Computed values

According to PBEsol + non-self-consistent spin-orbit coupling on rescaled r2SCAN geometries, a free-standing 1.13 nm thick (10-11) film of TaSi2 [P6222] (29 atomic layers, both faces Si-terminated and cut 0.67 Å above the next Si layer, 300 K, current along [1-210]) (remark: not checked against measurements) has a ballistic conductance per unit width of 3.33 G₀/nm, a ballistic conductance per unit cross-sectional area of 0.229 ×10¹⁵ S/m², a ratio of ballistic conductance per cross-sectional area to that of the bulk of 0.616 and a ratio of electrical conductivity to that of the bulk for a common constant relaxation time of 0.279.
According to rev-vdW-DF2//r2SCAN+rVV10, the reaction Si-H* + PO(OMe)3 → Si-PO(OMe)2* + MeOH (ligand exchange on a hydrogen-ended surface) on Si(100)-(2×1), with one H on each dimer atom (1.18 nm² cell) (remark: not checked against measurements) has a ΔE_ads of the pre-reaction complex (negative when bound) of -0.49 eV, a final-state energy with the by-product desorbed, referenced to the isolated reactants of 0.17 eV, a ΔE_rxn from separated reactants to products still adsorbed on the surface of -0.07 eV and an energy required to desorb the gaseous product of 0.24 eV.
At the rev-vdW-DF2 level, Ir(CH2CHCH2)3 adsorbed on Ir(100) (remark: this method missed its lab check) shows an adsorption energy E_ads (negative = bound) of -1.79 eV and a reaction energy of formation from solid iridium, gaseous CH4 and gaseous H2 of 8.97 eV.
At the HSE level, the F_S + V_S pair on opposite faces of a free-standing 2H-WS2 monolayer (remark: the same atoms are lower as another defect; such sites, shapes and spins missed their lab check) shows a net magnetic moment from spin at q = -1 of 0.0 μB, a d(F–W) to the nearest neighbour at q = -1 of 2.17 angstrom and a Bader charge of the F atom in charge state -1 of -0.73 e.
According to r2SCAN+rVV10, the band of the antisymmetric Si-O stretch of O bonded to two Si (one mode per cell) at the reacting site before the step O-SiMe3* + ZrCp(NMe2)3 → O-Zr(C5H5)(NMe2)2* + SiMe3(NMe2) (earlier: SiMe3(NMe2) binds at O-H and loses NMe2 as HNMe2) on α-cristobalite SiO2(101) surface with 4.9 single silanol groups per nm² (cell area 1.6 nm²) has an average length of the stretching bonds of 1.626 angstrom and a Cartesian interatomic force constant along the bond of 25.6 eV/Å².
At the harmonic transition-state theory on RPBE//rev-vdW-DF2 level, the reaction Cu(dmap)2* + H* → Cu(dmap)* + Hdmap* on Al/Cu-terminated θ-CuAl2(101) (Hdmap: 1-dimethylamino-2-propanol, dmap: 1-dimethylamino-2-propoxide) (remark: a bond is so stretched that an adsorbate may be little more than its pieces; the barrier may be far too high, as the path may not begin at the reactant's lowest pose; only an estimate, as no saddle converged) shows a log10 k_fwd (s⁻¹ per site, unit coverages) at 200 °C of 4.7, a log10 k_fwd (s⁻¹ per site, unit coverages) at 300 °C of 6.1 and a log10 k_fwd (s⁻¹ per site, unit coverages) at 400 °C of 7.1.
According to HSE, an O vacancy near the interface of SiO2 on Si0.75Ge0.25(001) strained to Si (2.0 Å into the amorphous SiO2 from interface 1, total charge +1, reaction: among the atoms of Si-H-Si, a step that breaks Si-H and forms Si-Si and O-H) (remark: one path at one site in one model; a more direct path may be much lower; the products have a lower arrangement; not checked against measurements) has an energy of the transition state relative to the final state of 1.75 eV.
At the rev-vdW-DF2 level, cyclic C(CHCH2)CCHCHCH adsorbed on Al-terminated NiAl(100) (remark: this method missed its lab check) shows a formation energy ΔEf with respect to gaseous CH4 and H2 of 5.89 eV.
According to LDA on r2SCAN+rVV10 geometries, a polar o-phase (Pca21) Hf0.5Zr0.5O2 (011) film with 8 layers of metal ions and vacuum on both sides (polar axis c, Hf and Zr in alternate planes, with 1 × (O replaced by N on the positive face and O replaced by F on the negative face) per 37 Å² cell) (remark: not checked against measurements; the bare film is only metastable) has an energy change from the bare film (per pair of charges put on the faces, taking up HF and NH3 and giving off H2O, negative if favorable) of 0.059 eV.
According to DD-r2SCAN, Cu at the B position in cubic boron arsenide [F-43m] (lowest formation energy configuration for each q) (remark: not checked against measurements) has a relaxation volume in charge state -2 with the Fermi level at the valence band maximum of 11.3 Å^3, a defect relaxation volume in charge state -2 at EF = E_CBM of 13.3 Å^3, a rate of change of the formation energy with equibiaxial tensile strain in (001), charge -2, Fermi level at the top of the valence band of -157 meV/% and a strain sensitivity of the charged-state formation energy at the VBM, q = -2, uniaxial tensile stress along [110], signed per unit tensile strain of -77 meV/%.
According to RPBE at r2SCAN's lattice, the (V_N + B_Al) complex in AlN (q = +2, point group Cs) has an average B–N bond length over 3 bonds to the defect B of 1.528 angstrom.
According to PBEsol on rescaled r2SCAN geometries, a pair of substitutional Al and S atoms on the Ru sublattice of hexagonal Ru [P63/mmc, hexagonal] (3.63 Å pair in a 96-site cell, parent sites 3.79 Å apart, 2 host atoms common to both first shells) (remark: the same calculation in r2SCAN missed its lab check on indium's pairs in Cu and Ag; the interaction reaches far, so further shells and periodic images may matter) has an E_bind (> 0 attractive, < 0 repulsive) of 0.003 eV.
According to CCSD(T)//ωB97X-D3(BJ), F⁻ formation from gaseous WF4(OH) by electron-induced ion-pair dissociation, leaving WF3(OH)⁺ (remark: not checked against measurements) has a 0 K thermochemical threshold energy of 9.81 eV.
According to RPBE//rev-vdW-DF2, the reaction Si2H6* → SiH3SiH2* + H* on Ru/Si-terminated CsCl-type RuSi(110) with 6.2 CO per nm² preadsorbed (surface cell area 0.97 nm²) (remark: the saddle has no imaginary mode on a rigid slab; any barrier to entering the layer is left out; the top lies below the separated reactants or products) has an ETS relative to the gas-phase reactant of 0.58 eV.
According to HSE, Na on Al's site in alpha-Al2O3 [R-3c] (net spin 1 μB at charge -1 and 0 μB at charge -2) (remark: the carrier changes its orbital on the way; from an extrapolated curve; such barriers missed their lab check, and real ones can be far lower) has a classical hole trapping barrier from configuration-coordinate potential energy curves, defect charge -2 before capture of 0.04 eV.
According to r2SCAN on r2SCAN+rVV10 geometries, a Cl atom (in Cl3Ti; bonded to Ti, and to Zr of the surface; Cl-Ti 2.38 Å, Cl-surface Zr 2.76 Å) of the adsorbed product of the step O-H* + TiCl4 → O-TiCl3* + HCl on monoclinic ZrO2(-111) hydroxylated to 4.5 bridged OH groups/nm² (0.75 nm⁻² coverage) (remark: the product may have lower forms) has a ground-state QTAIM charge of Cl of -0.67 e, a Bader charge on core-ionised Cl, counting the hole's positive charge of 0.03 e and a core-hole-induced increase in the adsorbate's Bader electron count (overestimates CT) of 0.24.